First-principles data

Calculations on BaCl<sub>2</sub> (No. 62) (-2.25% equibiaxial strain in (100), other strain components zero) with GGA-PBEsol yield an E<sub>strain</sub> of 8.415 meV per atom and a ⟨σ<sub>∥</sub>⟩ (tension positive) of -2.142 GPa.

Calculations on SnCdSSe (No. 160) with GGA-PBEsol yield a wavenumber of the lowest-lying optical phonon at the Brillouin zone centre (negative if imaginary) of 70.28 cm-1.

With GGA-PBE, we obtain for SiO2 (C2/c) a theoretical E<sub>gap</sub> of 5.59 eV. In the lab, SiO2 (phase not stated) shows a band gap of 9.0 eV (indirect).

With DFT-LDA, we obtain for Mn<sub>6</sub>CuZnN<sub>2</sub> (No. 123) (remark: doubtful) a DOS near E<sub>F</sub> (about ±0.2 eV) of 1.231 states/eV per atom and a max. atomic spin moment m<sub>s</sub> of 1.054 μ_B.

Calculations on a sheet of BiSbSeTe2 (+0.8% uniaxial strain in its plane, at right angles to a shortest lattice vector) with RPBE+D3 (remark: doubtful: the k-points may have missed a band edge, or a crossing of bands) yield a reciprocal of the direction-averaged inverse hole effective mass of 1.086 m0.

Calculations on NiFe (Pm-3m) with WC (remark: doubtful: it includes the strain energy of another functional's geometry) yield a relative total energy (R-3m phase taken as zero) of 63.41 meV per atom.

Calculations on ordered Sn<sub>0.5</sub>Ge<sub>0.5</sub> (No. 25) (uniaxial strain ∥ [010]: -3%, transverse dimensions constant) with SevenNet-l3i5 (machine-learned potential) yield an E<sub>strain</sub> of 6.329 meV per atom and a σ (uniaxial, tension positive) of -2.369 GPa.

Calculations on ordered Cd<sub>0.5</sub>Zn<sub>0.5</sub>S<sub>0.75</sub>Se<sub>0.25</sub> (No. 156) ([1-100] axis strained uniaxially by +2.4%) with PBE+D3 yield an effective mass of electrons of 0.13 m0.

Calculations on TaMo<sub>5</sub> (No. 65) ((001) biaxial strain, ε = -1%) with GGA-PBE yield a lattice constant a of 4.464 Å, a unit-cell edge length b of 13.36 Å, a c of 3.208 Å, a calculated density of 11.47 g/cc, an avg. NN distance r<sub>NN</sub> of 2.724 Å and a minimum first-shell distance around Mo of 2.712 Å.

Calculations on InAlPSb (Pmm2) (+1.2% uniaxial strain along [001]) with GW (G₀W₀@PBE) yield a theoretical E<sub>gap</sub> of 0.62 eV.

With HSE06@PBE, we obtain for SnPbO<sub>2</sub> (No. 36) ((001) biaxial strain, ε = +4.5%) a theoretical E<sub>gap</sub> of 2.21 eV.

With GGA-PBEsol, we obtain for LaYO<sub>3</sub> (No. 156) ([0001] axis strained uniaxially by -2%) an atomic volume of 14.5 A^3/atom.